Simulation summary

| Crystal | Symmetry | System | Method | Remark | Result |
|---|---|---|---|---|---|
| Y2PdAg | Fm-3m | - | PET-OMAD-S (machine-learned potential) | - | bulk modulus 83 GPa |
| Ti4RuFe3(110) surface | P4/mmm | d_slab = 6.3 Å | r²SCAN+rVV10 | doubtful | density of states within about 0.2 eV of the Fermi level 0.846 states/eV per atom; spin polarisation near the Fermi level -22.05 %; largest spin moment on one atom 2.455 μB |
| AuAg2 | Immm | - | MS0 | doubtful: it includes the strain energy of another functional's geometry | energy of formation -0.05 eV per atom |
| AgInBi(110) surface | F-43m | d_slab = 4.8 Å | LDA | doubtful: it includes the strain energy of another functional's geometry | surface energy 0.62 J/m² |
| TiNi9Sb2 | P4/mmm | neutral vacancy on the Ti sublattice, simulation box of 48 atoms | PBEsol | doubtful: the average over energy may be far from the value at the Fermi level itself, and can even change the other way | density of states within about 0.4 eV of the Fermi level 0.699 states/eV per atom |
| Ni4Bi2Sb2As3P | P1 | - | MS-PBEl | doubtful: it includes the strain energy of another functional's geometry | energy of formation -0.17 eV per atom |
| LaCo4B4 | P42/n | - | r²SCAN | - | volume 10.5 Å³ per atom |
| sanmartinite (ZnWO4) | - | Fe dopant on a Zn site, site fraction 1/4 | PBEsol | doubtful | theoretical widest gap near the Fermi level 1.022 eV |
| Fe3RhPd2(100) surface | Cmmm | d_slab = 3.8 Å | PBEsol+SOC | - | density of states within about 0.2 eV of the Fermi level 1.167 states/eV per atom; largest spin moment on one atom 3.100 μB; largest orbital moment on one atom, in size 0.075 μB |
| RuNi5(010) surface | Pmmn | d_slab = 7.5 Å | PET-OMat-S (machine-learned potential) | - | surface energy 2.24 J/m² |
| WCr2 | - | (001) film, about 13 Å thick, with Mn for the outermost Cr | PBEsol+DMFT | - | largest lasting moment of a d shell in the paramagnet 0.844 μB; largest instantaneous moment of a d shell 2.179 μB; mass enhancement of the quasiparticles 1.521 |
| Mg2RhAu | P4/mmm | - | rVV10+SOC | - | density of states within about 0.4 eV of the Fermi level 0.312 states/eV per atom |
| Sr3Cu4Al2 | C2/m | (110) surface, 16.0 Å film | r²SCAN | - | work function 2.88 eV |
| Y2C3N6 | P-1 | Pd dopant on an Y site, site fraction 1/6 | r²SCAN | - | substitution energy 9.26 eV |
| B7N4P3 | Cm | 2D sheet, thickness 1 layer | r²SCAN+D3(BJ) | - | electron affinity 2.88 eV |
| La3LuAl4O12 | Im-3m | - | HSE06 | doubtful: the cell and its end members may not have kept one structure | energy of mixing from LaAlO3 and LuAlO3 in the Pm-3m structure 5.564 meV/atom |
| La2TiIr4Ge3 | P-4m2 | - | HISS | doubtful: the average over energy may be far from the value at the Fermi level itself, and can even change the other way | density of states within about 0.4 eV of the Fermi level 0.456 states/eV per atom |
| Ag2Sn | I4/mmm | - | vdW-DF-cx | doubtful | mean Fermi velocity 9.669 10⁵ m/s |
| Ag4Hg2SiGeSe4Te4 | C2 | - | PET-OMAD-S (machine-learned potential) | - | energy of formation -0.12 eV per atom |
| LaZr2Ir2(100) surface | I4/mmm | d_slab = 9.0 Å | r²SCAN+SOC | - | work function 3.56 eV |
| Ti3PdAl2 | Cmmm | (100) surface, 5.7 Å film | HSE06 | doubtful: it includes the strain energy of another functional's geometry | surface energy 1.91 J/m² |
| Ta6Co7 μ phase(10-11) surface | - | d_slab = 8.2 Å | EAM (force field) | - | surface energy 2.37 J/m² |
| InAl2GaP2Sb2 | P1 | - | r²SCAN | - | volume 25.7 Å³ per atom |
| RhZnSb | F-43m | neutral vacancy on the Rh sublattice, vs. pure elements, 24 atoms/cell | r²SCAN | - | defect formation energy 1.25 eV |
| CaNb6Sn6 | P6/mmm | Cd substituting for Sn (site 1 of 3), 1 in 12 | PBEsol+DMFT | - | largest lasting moment of a d shell in the paramagnet 0.149 μB; largest instantaneous moment of a d shell 1.760 μB |
| rock-salt ZrC | - | Ce dopant on a Zr site, site fraction 1/16 | PBEsol | - | substitution energy 2.54 eV |
| Hf2GaC(11-20) surface | R-3m | d_slab = 4.9 Å | r²SCAN+SOC | - | work function 3.53 eV |
| Ta4GaB(101) surface | P4/mcc | d_slab = 9.6 Å | HSE12 | doubtful: it includes the strain energy of another functional's geometry | surface energy 3.25 J/m² |
| Cd2Zn2Se3Te | C2 | Ga dopant on a Zn site, dopant: Ga, 25% | r²SCAN | - | lattice constant a 13.41 Å; lattice constant b 6.086 Å; lattice constant c 6.084 Å; mean distance from the doped site to its 4 nearest neighbours 2.604 Å; change in volume per atom 2.573 % |
| AgZn5Ga4 | R-3m | neutral N interstitial defect, vs. pure elements, 40 atoms/cell | PBEsol | - | defect formation energy 1.02 eV |
| BaSrNCl | R3m | - | PET-OMAD-S (machine-learned potential) | - | volume 24.5 Å³ per atom |
| AgCuNiSn | Ama2 | (010) surface, 8.9 Å film | HSEsol | - | work function 4.49 eV |